Compound  Case  Functional  Remark  Adsorption energy of the intact molecule, negative when bound [eV]
bare Ru(0001)  (tert-butyl)(dimethylamino)dimethylsilane adsorbed, 1.01 nm² cell  optB88-vdW//r²SCAN+rVV10  not checked against measurements  -1.03
bare TiN(100)  (1-ethyl-1,4-cyclohexadiene)(ethylbenzene)ruthenium adsorbed on a full inhibitor layer of 3-hexyne (bound by hexyne → C6H9* + ½ H2; 2.8 per nm²), 1.78 nm² cell  r²SCAN+rVV10  not checked against measurements  -0.85
amorphous SiO₂ with 4.1×10¹⁴ OH/cm²  (diisopropylamino)silane adsorbed, 1.45 nm² cell  ωB97M-V//r²SCAN+rVV10  not checked against measurements; one patch of a glass that a learned potential made; the reference surface relaxed to a lower form; the slab has a lower form  -1.09
clean W(110)  bis(diethylamino)silane adsorbed on a full inhibitor layer of butanethiol (bound by BuSH → C4H9* + S* + ½ H2; 2.7 per nm²), 1.48 nm² cell  rev-vdW-DF2//r²SCAN+rVV10  not checked against measurements  -0.84
β-Si₃N₄(0001) with 6.0 × 10¹⁴ cm⁻² OH and 6.0 × 10¹⁴ cm⁻² NH  butanal adsorbed, 1.50 nm² cell  r²SCAN+rVV10  not checked against measurements; the slab has a lower form  -0.78
amorphous Al₂O₃ with 7.2×10¹⁴ OH/cm²  Mo(CO)6 adsorbed on a full inhibitor layer of 1,2,4-triazole (bound by triazole + OH* → C2H2N3* + H2O; 2.7 per nm²), less one molecule per cell,, 1.11 nm² cell  HSE06-D3(BJ)//r²SCAN+rVV10  not checked against measurements; one patch of a glass that a learned potential made; the slab has a lower form  -0.67
clean Cu(111)  tetrakis(ethylmethylamido)hafnium adsorbed, 1.48 nm² cell  rev-vdW-DF2//r²SCAN+rVV10  this method missed its lab check on desorption  -1.32
clean Mo(110)  MoO2Br2 adsorbed on a full inhibitor layer of acetylacetone (enol) (bound by Hacac → C5H7O2* + ½ H2; 3.3 per nm²), less one molecule per cell,, 1.54 nm² cell  r²SCAN+rVV10  not checked against measurements  -4.72